Task: estimate the harmonic transition-state theory on optB88-vdW//rev-vdW-DF2 result for the reaction Mo(cyclo[C(CHCH3)CHCHCHCHCH])(PhEt)* → Mo(PhEt)* + cyclo[C(CHCH3)CHCHCHCHCH]* on Mo(321) (PhEt: ethylbenzene) (remark: the same calculation in rev-vdW-DF2 missed its lab check on barriers; only an estimate, as no saddle converged).
Answer: log10 of the site-normalized backward rate constant in s⁻¹ at unit coverages, 300 °C -7.5